Simulation summary

Task: estimate the hybrid DFT (HSE06) result for CaF<sub>6</sub>Tl<sub>2</sub>Zn in #225.
Answer: calculated band gap E<sub>g</sub> 5.5 eV

Q: What does hybrid DFT (HSE06) give for Br<sub>2</sub>Cl<sub>2</sub>Te in #15?
A: The calculated band gap E<sub>g</sub> is 3.4 eV.

Task: estimate the hybrid DFT (HSE06) result for Ac<sub>2</sub>S<sub>4</sub>Yb in #122.
Answer: calculated band gap E<sub>g</sub> 2.0 eV

Task: estimate the hybrid DFT (HSE06) result for cubic Cl<sub>3</sub>CsGe in #221.
Answer: calculated band gap E<sub>g</sub> 1.3 eV